DFT results

[PBE+D3(BJ)] trigonal ZrSSe in P3m1, sheet, 5-layer slab: mean nearest-neighbour (NN) spacing = 2.596 angstrom, vertical distance between the top and bottom atoms = 26.62 angstrom, mean interlayer spacing ⟨d⟩ = 5.892 angstrom
[DFT-PBEsol] tetragonal MgGaN in P4/nmm, (100) surface, t_film = 6.3 Å: mean nearest-neighbour (NN) spacing = 1.912 angstrom, film thickness t from the outermost nuclear positions = 5.268 angstrom, smallest interatomic separation = 1.803 angstrom
[DFT-PBEsol] monoclinic CoPtCu₅ in Cm, (010) surface, t_film = 6.5 Å: mean nearest-neighbour (NN) spacing = 2.430 angstrom, film thickness t from the outermost nuclear positions = 5.184 angstrom, smallest interatomic separation = 2.282 angstrom
[DFT-PBEsol] Ta2Nb3WC6 in C2/m, (100) surface, 14.1 Å film: mean nearest-neighbour (NN) spacing = 2.161 angstrom, film thickness t from the outermost nuclear positions = 12.63 angstrom, smallest interatomic separation = 2.075 angstrom
[DFT-PBE] L12 Fe3Ga in Pm-3m, (111) surface, 6.3 Å film: mean nearest-neighbour (NN) spacing = 2.532 angstrom, film thickness t from the outermost nuclear positions = 4.708 angstrom, smallest interatomic separation = 2.508 angstrom
[DFT-PBEsol] monoclinic PtPdGeSi in P2₁/m, (010) surface, t_film = 3.6 Å: mean nearest-neighbour (NN) spacing = 2.404 angstrom, film thickness t from the outermost nuclear positions = 2.959 angstrom, smallest interatomic separation = 2.364 angstrom
[DFT-PBEsol] wurtzite GaP in P6₃mc, (101̄0) surface, t_film = 13.3 Å: mean nearest-neighbour (NN) spacing = 2.321 angstrom, film thickness t from the outermost nuclear positions = 11.50 angstrom, smallest interatomic separation = 2.248 angstrom
[DFT-PBEsol] monoclinic HfZrO₄ in P2₁, (001) surface, t_film = 10.4 Å: mean nearest-neighbour (NN) spacing = 2.031 angstrom, film thickness t from the outermost nuclear positions = 9.688 angstrom, smallest interatomic separation = 1.918 angstrom
[DFT-PBE] orthorhombic VPtNi in Imm2, (110) surface, t_film = 4.3 Å: mean nearest-neighbour (NN) spacing = 2.427 angstrom, film thickness t from the outermost nuclear positions = 2.176 angstrom, smallest interatomic separation = 2.384 angstrom
[DFT (LDA)] monoclinic GaAl₃As₄ in Cm, (010) surface, t_film = 4.0 Å: mean nearest-neighbour (NN) spacing = 2.382 angstrom, film thickness t from the outermost nuclear positions = 2.505 angstrom, smallest interatomic separation = 2.369 angstrom
[DFT-PBEsol] Sn3Ge3SeS2Te3 in Cm, (010) surface, 6.2 Å film: mean nearest-neighbour (NN) spacing = 2.572 angstrom, film thickness t from the outermost nuclear positions = 4.212 angstrom, smallest interatomic separation = 2.443 angstrom
[DFT-PBE] orthorhombic In₃AsSb₂ in Imm2, (010) surface, t_film = 6.9 Å: mean nearest-neighbour (NN) spacing = 2.761 angstrom, film thickness t from the outermost nuclear positions = 5.148 angstrom, smallest interatomic separation = 2.696 angstrom
[DFT-PBE] tetragonal ZrTiCoSi₂ in I4̄m2, (100) surface, t_film = 3.8 Å: mean nearest-neighbour (NN) spacing = 2.435 angstrom, film thickness t from the outermost nuclear positions = 3.275 angstrom, smallest interatomic separation = 2.309 angstrom
[DFT-PBEsol] wurtzite CdS, (101̄0) surface, t_film = 10.7 Å: mean nearest-neighbour (NN) spacing = 2.465 angstrom, film thickness t from the outermost nuclear positions = 8.768 angstrom, smallest interatomic separation = 2.400 angstrom
[DFT-PBEsol] rhombohedral YScAl₂N₄ in R3̄m, (112̄0) surface, t_film = 6.2 Å: mean nearest-neighbour (NN) spacing = 1.947 angstrom, film thickness t from the outermost nuclear positions = 5.344 angstrom, smallest interatomic separation = 1.853 angstrom
[DFT-PBE] orthorhombic ZrTiSi₂ in Pmc2₁, (010) surface, t_film = 5.2 Å: mean nearest-neighbour (NN) spacing = 2.525 angstrom, film thickness t from the outermost nuclear positions = 4.236 angstrom, smallest interatomic separation = 2.403 angstrom
[DFT-PBEsol] theta-TaN in P6̄m2, (112̄0) surface, t_film = 8.8 Å: mean nearest-neighbour (NN) spacing = 2.145 angstrom, film thickness t from the outermost nuclear positions = 7.141 angstrom, smallest interatomic separation = 2.052 angstrom
[PBE+D3(BJ)] hexagonal HfSe₂ in P6₃/mmc, sheet, 1-layer: mean nearest-neighbour (NN) spacing = 2.694 angstrom, vertical distance between the top and bottom atoms = 3.370 angstrom, unit-cell parameter a = 3.641 angstrom
[DFT (LDA)] rock-salt ScSb in Fm3̄m, (001) surface, t_film = 11.5 Å: mean nearest-neighbour (NN) spacing = 2.838 angstrom, film thickness t from the outermost nuclear positions = 8.891 angstrom, smallest interatomic separation = 2.797 angstrom
[DFT-PBE] orthorhombic PdNiGeSi in Pmn2₁, (010) surface, t_film = 17.2 Å: mean nearest-neighbour (NN) spacing = 2.387 angstrom, film thickness t from the outermost nuclear positions = 16.32 angstrom, smallest interatomic separation = 2.288 angstrom
[DFT-PBEsol] B6PN5, sheet: mean nearest-neighbour (NN) spacing = 1.479 angstrom, vertical distance between the top and bottom atoms = 0.000 angstrom, unit-cell parameter a = 5.253 angstrom, cell parameter along the b axis = 6.955 angstrom, average bond length from N to its 3 closest atoms = 1.477 angstrom, average bond length from P to its 3 closest atoms = 1.745 angstrom
[DFT-PBE] hexagonal WMoSb₂ in P6̄m2, (112̄0) surface, t_film = 7.1 Å: mean nearest-neighbour (NN) spacing = 2.542 angstrom, film thickness t from the outermost nuclear positions = 6.854 angstrom, smallest interatomic separation = 2.267 angstrom
[DFT-r2SCAN] trigonal TiSi₃C₄ in P3m1, (112̄0) surface, t_film = 4.7 Å: mean nearest-neighbour (NN) spacing = 1.835 angstrom, film thickness t from the outermost nuclear positions = 3.388 angstrom, smallest interatomic separation = 1.768 angstrom
[DFT-PBEsol] Ga4AlP5 in R3m, (11-20) surface, 7.7 Å film: mean nearest-neighbour (NN) spacing = 2.332 angstrom, film thickness t from the outermost nuclear positions = 6.240 angstrom, smallest interatomic separation = 2.318 angstrom
[DFT-PBE] tetragonal ZrTiO₄ in I4̄m2, (100) surface, t_film = 7.8 Å: mean nearest-neighbour (NN) spacing = 1.920 angstrom, film thickness t from the outermost nuclear positions = 6.651 angstrom, smallest interatomic separation = 1.778 angstrom
[PBE+D3(BJ)] monoclinic WSTe in Cm, sheet, 2-layer slab: mean nearest-neighbour (NN) spacing = 2.505 angstrom, vertical distance between the top and bottom atoms = 10.66 angstrom, mean interlayer spacing ⟨d⟩ = 6.797 angstrom
[DFT-r2SCAN] K in Im-3m, (001) surface, 13.0 Å film (remark: doubtful): mean nearest-neighbour (NN) spacing = 4.596 angstrom, film thickness t from the outermost nuclear positions = 10.48 angstrom, smallest interatomic separation = 4.575 angstrom
[DFT-PBEsol] B3 MgSe, (110) surface, t_film = 6.3 Å: mean nearest-neighbour (NN) spacing = 2.518 angstrom, film thickness t from the outermost nuclear positions = 4.452 angstrom, smallest interatomic separation = 2.498 angstrom
[DFT (LDA)] monoclinic LaTaO₄ in P2₁/c, (001) surface, t_film = 11.4 Å: mean nearest-neighbour (NN) spacing = 1.979 angstrom, film thickness t from the outermost nuclear positions = 10.64 angstrom, smallest interatomic separation = 1.841 angstrom
[DFT (LDA)] rhombohedral BaSrCuO₂Br in R3m, (112̄0) surface, t_film = 4.1 Å: mean nearest-neighbour (NN) spacing = 2.155 angstrom, film thickness t from the outermost nuclear positions = 2.170 angstrom, smallest interatomic separation = 1.761 angstrom
[DFT (LDA)] ScRuGe in P-62m, (10-10) surface, 11.9 Å film: mean nearest-neighbour (NN) spacing = 2.540 angstrom, film thickness t from the outermost nuclear positions = 10.47 angstrom, smallest interatomic separation = 2.412 angstrom
[PBE+D3(BJ)] monoclinic ZrTiSnSe₆ in Cm, sheet, 1-layer: mean nearest-neighbour (NN) spacing = 2.606 angstrom, vertical distance between the top and bottom atoms = 3.377 angstrom, unit-cell parameter a = 3.709 angstrom, cell parameter along the b axis = 19.42 angstrom